Simulation summary

According to r2SCAN, Co6SrAs4 (P-6m2) has a worst-axis resistivity scaling figure of merit ρ0 × λ of 85.3 ×10⁻¹⁶ Ω m².
According to r2SCAN, NiCo3Y2 (R-3m) has a worst-axis resistivity scaling figure of merit ρ0 × λ of 38.3 ×10⁻¹⁶ Ω m² and a spin polarization of the current of 30 %.
According to r2SCAN, Hf2CS MAX phase has a worst-axis resistivity scaling figure of merit ρ0 × λ of 45.3 ×10⁻¹⁶ Ω m².
According to r2SCAN, BaFe2AsN2 (P21/m) has a worst-axis resistivity scaling figure of merit ρ0 × λ of 232 ×10⁻¹⁶ Ω m².
According to r2SCAN, Sc3CrC4 (Immm) has a worst-axis resistivity scaling figure of merit ρ0 × λ of 136 ×10⁻¹⁶ Ω m².
At the r2SCAN level, Ca2IrGe2 (C2/m) shows a worst-axis resistivity scaling figure of merit ρ0 × λ of 60.6 ×10⁻¹⁶ Ω m².
At the r2SCAN level, GaCo4La4 (C2/m) shows a worst-axis resistivity scaling figure of merit ρ0 × λ of 45.5 ×10⁻¹⁶ Ω m².
According to r²SCAN+rVV10, HgSb2 (I41/amd) has a worst-axis resistivity scaling figure of merit ρ0 × λ of 23.3 ×10⁻¹⁶ Ω m².
According to r2SCAN, Ru5Y2GeB2 (P4/mbm) has a worst-axis resistivity scaling figure of merit ρ0 × λ of 18.1 ×10⁻¹⁶ Ω m².
According to r2SCAN, GaNi (P6/mmm) has a worst-axis resistivity scaling figure of merit ρ0 × λ of 30.8 ×10⁻¹⁶ Ω m².
At the r2SCAN level, Zn5Ir5Y2 (Pmmm) shows a worst-axis resistivity scaling figure of merit ρ0 × λ of 25.9 ×10⁻¹⁶ Ω m².
At the r2SCAN level, Al3Ni7 (C2/m) shows a worst-axis resistivity scaling figure of merit ρ0 × λ of 22.9 ×10⁻¹⁶ Ω m².
At the r²SCAN+U level, NiIr2O6 (P321) shows a worst-axis resistivity scaling figure of merit ρ0 × λ of 46.3 ×10⁻¹⁶ Ω m² and a spin polarization of the current of -61 %.
At the r2SCAN level, Al4AuCu3Y2 (P-4m2) shows a worst-axis resistivity scaling figure of merit ρ0 × λ of 16.1 ×10⁻¹⁶ Ω m².
According to r2SCAN, Ga2InLa8 (Immm) has a worst-axis resistivity scaling figure of merit ρ0 × λ of 25.9 ×10⁻¹⁶ Ω m².
According to r2SCAN, PtTi3O (Cmcm) has a worst-axis resistivity scaling figure of merit ρ0 × λ of 21.0 ×10⁻¹⁶ Ω m².